Cs2Se [Pnma, No. 62], H(i)×, 24-atom host supercell, Cs-rich regime by MACE-MPA-0+D3(BJ) (machine-learned potential) -> energy of formation 1.04 eV
TiCuAl4 [I-4m2], neutral N interstitial, 24-atom cell, from the pure elements by LDA -> energy of formation -0.90 eV
Zn4CdMgO6 [P2/m, No. 10], Cd(Zn)× (site 2 of 2), 24-atom cell, μi = μi(pure element) by MACE-MPA-0 (machine-learned potential) -> energy of formation 1.19 eV
SiO2 [Ima2, No. 46], V(O)× (site 3 of 3), 36-atom host supercell, O-rich regime by GGA-PBEsol -> energy of formation 5.35 eV
MoHfN2 [P-6m2, No. 187], V(Mo)×, 36-atom cell, μi = μi(pure element) by SevenNet-l3i5 (machine-learned potential) -> energy of formation 0.84 eV
ZnI2O6 [P3, No. 143], V(I)× (site 2 of 2), 27-atom cell, μi = μi(pure element) by PBE+D3(BJ) -> energy of formation 7.17 eV
H4CdZnO4 [P2/m], neutral H vacancy (site 2 of 2), 30-atom cell, from the pure elements by MACE-MPA-0+D3(BJ) (machine-learned potential) -> energy of formation 1.84 eV
In4BaSi3 [P4/mmm, No. 123], V(Si)× (5-fold site), 32-atom cell, μi = μi(pure element) by PET-MAD-S 1.6 (machine-learned potential) (remark: doubtful: it relaxed to a cell whose proportions differ from the given one's by over 8%) -> energy of formation -0.47 eV
beta′-MoO3 [P2_1/c, No. 14], H(i)×, 32-atom host supercell, Mo-rich regime by GGA-PBE (remark: doubtful: it includes the strain energy of another functional's geometry) -> energy of formation -0.58 eV
V3NbO8 [Cmmm, No. 65], v(V)× (site 2 of 2), 24-atom cell, μi = μi(pure element) by GGA-PBE (remark: doubtful: it includes the strain energy of another functional's geometry) -> energy of formation 4.28 eV
ordered Ge0.5Si0.5O2 [P2_1, No. 4], V(Si)×, 24-atom cell, μi = μi(pure element) by GGA-PBEsol -> energy of formation 15.37 eV
SnTiS3Se [P3m1, No. 156], Ti(Sn)×, 24-atom cell, μi = μi(pure element) by PBE+D3(BJ) -> energy of formation -2.14 eV